Calculated properties

At the B2GP-PLYP-D3(BJ)//ωB97X-D3(BJ) level, the gas-phase dissociative ionization e⁻ + GeH3(iBu) → GeH2(iBu)⁺ + H + 2 e⁻ (remark: not checked against measurements) shows a thermochemical threshold Eth(0 K) of 10.36 eV. At the optB88-vdW//r2SCAN+rVV10 level, the reaction aniline → NHPh* + H* (by N-H scission, opening one of the surface's Si-Ge bonds) on Si0.5Ge0.5(100), with OH on each dimer's Si and H on its Ge, on alternate sides of the row (slab cell with a surface area of 1.22 nm²) (remark: r2SCAN+rVV10 missed its lab check on barriers; a higher saddle may lie on the way; one random arrangement of the alloy) shows a ΔE‡ (from the adsorbed state) of 0.91 eV and a transition-state energy referenced to the reactants at infinite separation of 0.06 eV. At the r2SCAN ΔSCF on HSE06 geometries level, an O atom (bonded to 2 Si at 1.61 Å with an angle of 152°; 2.2 Å from the defect's centre; 2.2 Å into the amorphous SiO2 from the interface) at an O vacancy (charge 0; 0.2 Å into the amorphous SiO2 from the interface) in a stack of SiO2 on Si(110) (remark: atoms' shifts narrowly missed their lab check; one small model of the interface) shows an O 1s chemical shift from the average binding energy in the bulk-like region of the amorphous SiO2 in the absence of the defect of -0.34 eV. According to PBEsol on HSE06 geometries, a C substitutional on O (C_{O}) in o-hafnium oxide [Pca21, no. 29] (charge +1, spin 1/2, on the O site with 4 Hf at a mean 2.18 Å, about C1 symmetry, nucleus: Hf with 7 O at 2.04 to 2.25 Å, 4.52 Å from the atom with the most spin) (remark: the electron may be partly the host's own) has a N↑ − N↓ in the atom's Voronoi cell of 0.006 electrons. At the optB88-vdW//rev-vdW-DF2 level, the loss of one O atom from adsorbed CFO to the Ru(0001) surface, leaving CF* and O* (remark: the same calculation in rev-vdW-DF2 missed its lab check) shows an activation energy from the adsorbed reactant of 1.19 eV. According to r2SCAN+rVV10, the reaction Si-F + HF → Si-F + HF of one molecule with one Si-F bond in 7 at.% F-doped silica glass (SiOF) modeled as Si36F8O68 (one site selected as typical, initial bond length 1.59 Å, attacked Si linked to 1 F and 3 O, leaving-group F to 1 Si) (remark: barely checked against measurements; the glass is a bond-switching model; probably about 0.2 eV too low, to judge by coupled cluster on molecules) has a barrier height ΔE‡ relative to the infinitely separated molecule and glass of 1.12 eV and a barrier height from the molecule's lowest-energy configuration adjacent to the bond of 1.62 eV. According to one-shot HSE06 on r2SCAN+rVV10 orbitals and geometries, a freestanding (100)-oriented ZrO2 thin film 6 cation layers thick, cut from the ferroelectric orthorhombic Pca2_1 phase (polar axis along c, under +3% biaxial strain, clean surfaces) (remark: this method missed its lab check; it may have no barrier to the lower form; only metastable; the k-mesh can miss a band edge) has an ionization energy from the bulk VBM at the surface with the higher vacuum level of 8.29 eV and a bulk-referenced ionization potential on the side with the lower vacuum level of 8.14 eV. At the r2SCAN + Landauer transport level, Sc at the Σ11 (113)[1-10] symmetric tilt grain boundary in fcc Cu (sitting substitutionally on Cu positions, solute excess counted as 4.72 solute atoms per nm²) (remark: this method missed its lab check on pure metals' clean boundaries; may not be converged) shows a solute contribution to the specific grain boundary resistance of 0.439 fΩ m², a specific resistance of 0.504 fΩ m², a R̄ of 36.4 % and an area-normalised Landauer conductance, G/A of 0.7214 ×10¹⁵ S/m². At the ωB97M-V/SMD//B3LYP-D4 with no outer waters level, aqueous [Hf(C2O4)(OH)3(H2O)]⁻ (distorted octahedral, singlet, ligand bound by 2 carboxyl O; ligand, in any protonation state: oxalate) shows an IAO net charge q(Hf) of 1.72 e, an intrinsic atomic orbital charge on the oxalate ligand of -1.44 e, an average intrinsic atomic orbital (IAO) charge per OH ligand of -0.48 e, an IAO charge on the water ligand of 0.17 e and an IAO partial charge of the most positively charged hydrogen atom of 0.437 e. At the PBEsol level, Al_2 on O-terminated TiN(111), O filling every site of the next N layer (lowest-lying isomer found, unreacted with the support) (remark: the same calculation in r2SCAN+rVV10 missed its lab check; an idealized termination) shows an average adatom–adatom binding energy per atom of the cluster, isolated-adatom reference (positive = attractive) of -0.09 eV, an energy required to detach a single atom from the cluster onto the bare surface as an isolated adatom of -0.18 eV, a formation energy per atom relative to the bulk metal of 0.16 eV and an Eb = (E_slab + n E_atom − E_cluster/slab)/n of 3.65 eV. According to optB88-vdW//rev-vdW-DF2, Si2H6* + Cl* → SiH3SiH2* + HCl* on Mo(110) (8.9 Cl/nm² precoverage) (lateral cell area: 1.12 nm²) (remark: the same calculation in rev-vdW-DF2 missed its lab check on clean surfaces' barriers; an adsorbed state may be short-lived; the layer rearranges into a higher form than its reference, and a lower one may exist; only an estimate, as no saddle converged) has an activation energy relative to the separately adsorbed reactants of 1.81 eV and a reverse barrier referenced to the products adsorbed separately of 1.12 eV. At the HSE06 on r2SCAN geometries level, an O atom (bonded to 2 Ga and 1 Zn; to 2 Ga and 2 Zn without the defect; 2.82 Å from the defect) at an O vacancy (charge 0; the missing O was bonded to 1 Ga and 3 Zn; nearest metals Zn at 1.5 Å, Ga at 1.7 Å, Zn at 1.8 Å, Zn at 2.5 Å and Ga at 3.3 Å) in amorphous Ga-Zn mixed oxide with a molar Ga-to-Zn ratio of 1:1 (remark: such values missed their lab check; a learned potential made the glass) shows a NQCC C_Q for ¹⁷O of 3.70 MHz. At the r2SCAN-D4/SMD//B3LYP-D4 with no outer waters and a literature proton hydration energy level, the protolytic equilibrium [Al(C6H5O7)(H2O)3] ⇌ [Al(C6H5O7)(OH)(H2O)2]⁻ + H⁺ in aqueous medium (ligand, in any protonation state: citrate) (remark: the same calculation in ωB97M-V/SMD missed its lab check; the method's mean absolute error on like measurements is 4.0 log units) shows a pKa value at 25 °C of 3.7. At the B2GP-PLYP-D3(BJ)//ωB97X-D3(BJ) level, gaseous SnCl2(thf) (name: dichloro(tetrahydrofuran)tin) (remark: not checked against measurements) shows a vertical ionization energy of 9.10 eV, an AIE of 8.55 eV, an electron affinity (adiabatic, anion in loosely held pieces) of 0.97 eV and a VDE of the anion (dissociated into weakly bound fragments) of 1.91 eV. At the detailed balance with unit sticking on r2SCAN+rVV10//rev-vdW-DF2 level, F atom adsorbed on the Co/Si-terminated (100) surface of CoSi (remark: the same calculation in rev-vdW-DF2 missed its lab check on binding energies; the slab's lower magnetic state isn't used) shows a log10 k_des(200 °C) in s⁻¹ of -37.6, a log10 k_des(300 °C) in s⁻¹ of -28.5 and a log10 k_des(400 °C) in s⁻¹ of -22.1. According to scalar-relativistic r2SCAN, an isolated neutral He–Ne atom pair (lowest state found, impact parameter b = 0, vs. Ecm) (remark: this method missed its lab check on noble gases' repulsion below 80 eV) has a minimum interatomic separation R_min in a collision at 1 eV of 1.550 Å, a minimum interatomic separation R_min in a collision at 3 eV of 1.296 Å, a minimum interatomic separation R_min in a collision at 10 eV of 1.008 Å, a minimum interatomic separation R_min in a collision at 30 eV of 0.715 Å, a minimum interatomic separation R_min in a collision at 100 eV of 0.4145 Å and a minimum interatomic separation R_min in a collision at 300 eV of 0.2607 Å. At the RPBE-D3//r2SCAN+rVV10 level, PH3 on amorphous Si2N2O with NH2, OH and NH surface densities of 1.7, 3.4 and 3.4 nm⁻² (0.85 intact molecules per nm²) (remark: not checked against measurements; one small patch, and a learned potential made the glass; the surface is metastable, as it has a lower form) shows an Ead (negative values indicate attraction to the surface) of -0.31 eV. At the r2SCAN+rVV10 level, the band of the N-H stretch of NH bonded to two Si (the lower in wavenumber of 2 such; one mode per cell) at the reacting site after the step N-H* + Hf(OMe)4 → N-Hf(OMe)3* + MeOH on β-Si3N4(0001) (NH2: 6.0 nm⁻², NH: 6.0 nm⁻²) (A_cell = 1.5 nm²) (remark: such values missed their lab check in r2SCAN+rVV10; the product may have lower forms) shows a ν̃_harm of 3468 cm⁻¹, an anharmonic wavenumber ν̃_anh (Morse approximation) of 3303 cm⁻¹ and an ω_harm (D in place of H) of 2535 cm⁻¹. At the r2SCAN+rVV10 level, calcium and hafnium co-doped GaN, hexagonal BN-like polymorph with planarity enforced, 8.33% and 8.33% of cation sites respectively (relaxed lattice parameters and positions (zero stress), one Ga40Ca4Hf4N48 SQS, no configurational averaging) (remark: not checked against measurements) shows an a-axis length of 3.400 Å and a unit-cell dimension along the c axis of 4.665 Å. At the PBE0-D3(BJ)//ωB97X-D3(BJ) level, the gas-phase dissociative electron attachment e⁻ + WOCl4(NCMe) → WOCl4⁻ + MeCN (NCMe: acetonitrile) (remark: not checked against measurements) shows a thermochemical threshold Eth(0 K) of -2.88 eV. According to HSE06-D3(BJ)//r2SCAN+rVV10, the reaction O-H* + Mo(PhEt)2 → O-Mo(PhEt)(PhEt·H)* (Mo(PhEt)2 = bis(ethylbenzene)molybdenum) at a full inhibitor layer of bis(dimethylamino)dimethylsilane (bound by SiMe2(NMe2)2 + H* → SiC4H12N* + C2H7N; 2.1 per nm²), less one molecule per cell, on amorphous SiO2 with 4.1 OH per 100 Å² of surface (slab cell with a surface area of 1.45 nm²) (remark: not checked against measurements; one patch of a glass that a learned potential made; the reference layer relaxed to a lower form; the slab has a lower form) has a reaction energy from the separated reactants to the adsorbed products of -0.02 eV. At the HSE06 level, O interstitial in a monoclinic HfO2(010) stack sandwiched between TiN(001) electrodes, with 7.5 more O atoms per nm² (9.4×10¹³ cm⁻² in the outer plane of the electrode at interface 1) (remark: one site in one model; the defect moves or rebonds away from this site; includes a wider rearrangement of the stack; not checked against measurements) shows an E_f(EF,electrode) relative to molecular O2 of -2.27 eV. According to r2SCAN+rVV10, a wurtzite Al0.67Sc0.33N(0001) capacitor with short-circuited Pt(111) electrodes (8 cation planes thick, ordered alloy with zigzag chains of the rarer cation, fcc Pt strained to fit the film, single domain, with 1 N added for each outermost cation at its top interface, at the top electrode) (remark: this method missed its lab check; an interface reacted; includes any change in the interface's bonding) has an electron barrier change ΔΦn upon polarization switching (away from the electrode minus toward it) of 0.50 eV, an n-type Schottky barrier shift for P away from the electrode relative to P toward it, rescaled to a thick ferroelectric layer of 0.50 eV and a λ_eff of the electrode/film interface of 0.021 Å. According to r2SCAN-D4//ωB97X-D3(BJ), electron-impact ion-pair formation from gas-phase ZrCl2 giving ZrCl⁺ and Cl⁻ (remark: not checked against measurements) has a thermochemical threshold Eth(0 K) of 8.38 eV.